DFT results

crystal	space group	case	functional	frequency below which heat is carried (50%) [cm-1]	frequency below which heat is carried (90%) [cm-1]
BaSn(PO4)2	P-3	T = 300 K	r²SCAN	60	238
silver bismuth tungstate	I-4	T = 300 K	r²SCAN	46	306
1T-platinum disulfide	P-3m1	T = 600 K	r2SCAN+rVV10	90	143
Sr4CrMoO8	C2/m	at 600 K	r2SCAN+U	70	380
kyanite-type Al2GeO5	P-1	T = 600 K	r²SCAN	96	202
Ba2Ca2As2O	I4/mmm	T = 600 K	r2SCAN+rVV10	43	224
NbRhGe	F-43m	T = 300 K	r²SCAN	103	182
Y2CrO6	C2/c	T = 300 K	r²SCAN	72	394
BaZn2Si2O7	Cmcm	T = 600 K	r²SCAN	49	155
ErAsTe	Pnma	T = 300 K	r²SCAN	53	112
Sr5Bi2Te2S6	P-3m1	T = 600 K	r2SCAN+rVV10	43	123
ZnHfN2	P3m1	T = 300 K	r²SCAN	70	167